| crystal | space group | case | method | remark | result |
|---|---|---|---|---|---|
| O3 on TiN(111) capped by 1 ML F in the N lattice sites of the next layer | - | coverage 1.08 per nm², intact | r2SCAN+rVV10 | an idealized termination; at best metastable, as a reacted form is lower in r2SCAN+rVV10; a bond of the surface opens | net Bader charge on the adsorbate -1.24 e; work function change on adsorption 0.83 eV |
| single Si vacancy in the near-interface region of HfO2 on (001)-oriented Si | - | 3.1 Å into the Si from interface 1, the upper (001) face of Si against HfO2 | HSE06 | one site in one model; includes a wider rearrangement of the stack; the carrier is trapped on other atoms nearby; this method missed its lab check | transition level above valence band of Si (+1/0) 0.77 eV |
| Mo(110)/a-Al2O3/Mo(110) (+6.2 O/nm²) | - | Mo atom (bonded to 2 O at 2.02 to 2.19 Å and 7 Mo at 2.55 to 3.16 Å; bonded to the added O; in the electrode's outer plane) at interstitial O (1.1 Å outside the electrode's outer plane) in a stack | PBEsol ΔSCF on r2SCAN geometries | atoms' shifts narrowly missed their lab check; one small model of the interface; the stack has a lower, rebuilt form | core-level Mo 3d5/2 binding energy (from the Fermi level, calibrated to one measured line) 228.37 eV; core-level Mo 3d binding-energy shift (relative to the mean line inside the electrode without the defect) 0.24 eV; initial-state part of the Mo 3d shift (relative to the mean line inside the electrode without the defect) 0.33 eV; final-state (screening) part of the Mo 3d shift (relative to the mean line inside the electrode without the defect) -0.09 eV |
| an antiparallel bilayer of CdI2-type ZnCl2 on HfS2 in AbC BaC stacking | - | sites lettered from the bottom, anions in capitals, strained to a common lattice | rev-vdW-DF2 with spin-orbit coupling | not checked against measurements | valence band maximum relative to the vacuum above (at Γ) -6.335 eV; share of the valence band maximum on layer 1 from the bottom 100 %; share of the valence band maximum on layer 2 from the bottom 0.00 %; conduction band minimum relative to the vacuum above (at M) -5.329 eV; share of the conduction band minimum on layer 1 from the bottom 100 %; share of the conduction band minimum on layer 2 from the bottom 0.00 % |
| Re single atom on free-standing 1L 1H-MoS2 with three S column vacancies about one ring | - | at the transition state for passing through | r2SCAN+rVV10 | - | distance from the sheet's mid-plane 0.03 Å; Bader charge of Re 0.05 e; Hirshfeld moment of Re 0.05 μB; net spin moment 1 μB; shortest Re-S distance 2.28 Å; shortest Re-Mo distance 2.44 Å |
| normal-density SiO2 continuous random network generated by bond switching | - | one Xe atom, at one cell's bottleneck, in a ring of 7 Si and 7 O atoms, centred 2.21 Å from the nearest atom of the undisturbed glass, closest contact Xe to O 2.74 Å, at the transition state | r2SCAN+rVV10 | the glass is a bond-switching model | harmonic wavenumber of the guest with the glass held still (highest mode) 150 cm-1; harmonic wavenumber of the guest with the glass held still (2nd highest mode) 130 cm-1 |
| (2×2) phase of fcc-site O on Pt(111) at 1/4 ML coverage | - | C atom (in C9H9O3Ru; bonded to 2 H, C and Ru; C-C 1.43 Å, C-Ru 2.18 Å) of the adsorbed product of the step Ru(dmbd)(CO)3 → C9H9O3Ru* + H* (Ru(dmbd)(CO)3 dissociates at a C-H bond of one of the diene's methyls; dmbd = 2,3-dimethylbutadiene), coverage 0.94 per nm² | r2SCAN+rVV10 | the program warned about the relaxation's electronic state; the product may have lower forms | bond length C-H 1.09 Å; height above the adsorbate-free surface's top heavy atom 3.3 Å |
| gaseous SiOCl(OH) | - | name: chloro(hydroxo)oxosilicon | binary-encounter-Bethe (BEB) theory on G0W0 levels//ωB97X-D3(BJ) | not checked against measurements | electron energy at the peak of the ionization cross section 82 eV |
| TiO2(001) (anatase, hydroxylated, terminal OH at 4.7 nm⁻²) | - | Hf atom (bonded to 4 O, and to 2 O of the surface) of intact adsorbed Hf(OMe)4, coverage 0.78 per nm² | r2SCAN+rVV10 | the real surface's full reconstruction is left out | shortest bond length Hf-O 1.92 Å; longest bond length Hf-O 2.17 Å; shortest bond length Hf-O (to the surface) 2.12 Å; longest bond length Hf-O (to the surface) 2.18 Å; height above the adsorbate-free surface's top heavy atom 0.3 Å |
| oxidation of the Ga–P bond in the GaP cluster model Ga(OH)2(H2O)-PH2 by H2O2 in aqueous solution | - | no further explicit waters, etchant at 1 mol/L, an alternative to the lowest path found, multistep oxidation | r2SCAN-D4/SMD//B3LYP-D4 | this method missed its lab check; the metal has fewer neighbors than in many solids, so may react far more easily than its film; the metal may hold too few waters; ωB97M-V's barriers on metals are below measured ones | Gibbs energy barrier at 25 °C (largest rise from the reactants or any minimum reached first) 69.3 kJ/mol |
| BeSe (beryllium selenide) | F-43m | in shear on (111) along [11-2], other stresses relaxed | PBEsol | not checked against measurements; another distortion may set in much earlier | engineering shear strain at the peak stress 49 % |
| H2 adsorbed on Mo(110) already carrying 6.2 I adatoms per square nanometre | - | 1.12 nm² cell | RPBE//rev-vdW-DF2 | the same calculation in rev-vdW-DF2 missed its lab check on clean surfaces; it may split as it lands | change in adsorption energy from the clean surface (positive if weaker) 0.33 eV |
| fluorinated monoclinic HfO2(-111), with 18.3 F per nm² | - | surface Hf atom (bonded to 4 F and 4 O; 2.3 Å below the adsorbate-free surface's top heavy atom) beside intact adsorbed BF3, coverage 0.76 per nm² | HSE06 ΔSCF on r2SCAN+rVV10 geometries | its lab check passed, but had no case like this; the surface is metastable, as it has a lower form; a bond of the surface opens; less sure for a transition metal in a compound | core-level Hf 4f7/2 binding-energy shift (relative to the substrate's own line) 1.37 eV |
| HfSiO4 (hafnium silicate) | I41/amd | phosphorus on the silicon site complexed with a silicon-on-hafnium antisite defect, in its lowest form at each charge | DD-r2SCAN | not checked against measurements | lowest principal value of the elastic dipole (positive if it expands the crystal) (charge -1, Fermi level at the valence band top) 5.9 eV; middle principal value of the elastic dipole (positive if it expands the crystal) (charge -1, Fermi level at the valence band top) 12.6 eV; highest principal value of the elastic dipole (positive if it expands the crystal) (charge -1, Fermi level at the valence band top) 14.8 eV |
| wurtzite gallium nitride | - | cadmium on the gallium site complexed with a lithium interstitial, in its lowest form at each charge | HSE06 | not checked against measurements | transition level above valence band (+1/0) 0.08 eV; pressure coefficient of the transition level's height above the valence band (+1/0) -3 meV/GPa; pressure coefficient of the transition level's depth below the conduction band (+1/0) 41 meV/GPa |
| NbSi2 (niobium disilicide) | P6222 | silver diffusing by the vacancy mechanism, on Si's site, paired with a vacancy of Si, rich limits set by the pure elements or spontaneous vacancies, ignoring other compounds | PBEsol on r2SCAN geometries | the same calculation in r2SCAN missed its lab check; diffusion in real samples may be far faster | activation energy of diffusion with equilibrium vacancies (Nb-rich) 2.52 eV; activation energy of diffusion with equilibrium vacancies (Si-rich) 3.51 eV |
| product adduct in the gas-phase ligand-exchange reaction of Ti(CH3)Cl3 with Al(C2H5)3 to give Ti(C2H5)(CH3)Cl2 and Al(C2H5)2Cl | - | singlet | r2SCAN-D4//ωB97X-D3(BJ) | not checked against measurements | enthalpy at 298 K relative to the separated reactants -83.0 kJ/mol |
| ZnO | P63mc | wurtzite structure, in compression along [10-10], other stresses relaxed | RPBE | - | true compressive stress (at 0.8% compressive strain) 0.92 GPa; true compressive stress (at 2% compressive strain) 2.30 GPa; true compressive stress (at 4% compressive strain) 4.42 GPa; true compressive stress (at 6% compressive strain) 6.38 GPa; true compressive stress (at 8% compressive strain) 8.17 GPa; true compressive stress (at 10% compressive strain) 9.67 GPa |
| oxygen vacancy containing two hydrogen atoms, low-density amorphous InGaZnO4, 5.53 g/cc | - | mean over sites | HISS + transition-state theory with r2SCAN prefactors | a learned potential made the glass; not checked against measurements | log10 of the lowest-barrier hop's rate per second (charge 0, from two H on metals to H2, at 100 °C) -8.0; log10 of the lowest-barrier hop's rate per second (charge 0, from two H on metals to H2, at 250 °C) -1.9; log10 of the lowest-barrier hop's rate per second (charge 0, from two H on metals to H2, at 400 °C) 1.5 |
| wurtzite beryllium oxide | P63mc | lithium on the beryllium site complexed with a beryllium monovacancy, in the lowest form on its migration path | PBEsol | the pair may not be bound; a rival form or path lies close; not checked against measurements | relaxation volume (charge -3, Fermi level at the valence band top) 11.6 Å³; relaxation volume (charge -3, Fermi level at the conduction band bottom) -11.5 Å³ |
| amorphous In-Ga-Zn oxide (In:Ga:Zn = 2:3:1) | - | O atom (bonded to 1 In, 2 Ga and 1 Zn; to 1 In, 1 Ga and 1 Zn without the defect; 3.33 Å from the defect) at interstitial H (charge +1; as a hydroxyl; nearest metals Ga at 2.6 Å, In at 2.7 Å, In at 2.7 Å, Zn at 3.2 Å and Ga at 3.2 Å) | HSE06 on r2SCAN geometries | such values missed their lab check; a learned potential made the glass; includes a lasting rearrangement of the glass | quadrupole coupling C_Q of ¹⁷O 3.46 MHz |
| bare rutile SnO2(110) | - | ordered monolayer of the phosphonic acid C4H11O3P (R-PO(OH)2 → RPO3H* + H*, R = butyl, H* on a surface anion), 3.11 molecules per nm², 2 per cell | optB88-vdW on rev-vdW-DF2 geometries | not checked against measurements; sensitive to the slab's thickness; a proton has passed between the heads, so the equation gives their average form | reaction energy per molecule (from the uncoated surface and the gas, negative if favourable) -3.77 eV |
| reaction CH3CH* + O* → CH3C* + OH* on the Rh(100) surface | - | - | RPBE//rev-vdW-DF2 | - | activation barrier from the separately adsorbed reactants 0.56 eV |
| the aqueous cleavage of the Sn-O bond of Sn(OH)3-OSn(OH)3 (a cluster model of SnO2) by acid hydrolysis with H3O⁺ | - | 6 further explicit waters, etchant at 1 mol/L, hydrolysis | PBE0-D3(BJ)/SMD//B3LYP-D4 | this method missed its lab check; the metal has fewer neighbors than in many solids, so may react far more easily than its film; the metal may hold too few waters; ωB97M-V's barriers on metals are below measured ones; forms with a further bridge, which can be much lower, were left out | Gibbs energy barrier at 25 °C (largest rise from the reactants or any minimum reached first) 50.8 kJ/mol; log10 of the Eyring rate per bond in s⁻¹ (25 °C, 1 mol/L of etchant) 3.9 |